We ran GGA-PBEsol on tetragonal CoAu₄Mg₃ (I4/mmm, #139) and found that its density of states within about 0.2 eV of the Fermi level is 0.658 states/eV per atom, its spin polarisation near the Fermi level is -55.35 % and its largest spin moment on one atom is 1.591 μB. We ran r²SCAN+rVV10 on rhombohedral Al₂B₃N₃As₂ (R3m, #160) (using the Al₂B₃N₃P₂ cell parameters) and found that its density of states within about 0.2 eV of the Fermi level is 0.121 states/eV per atom.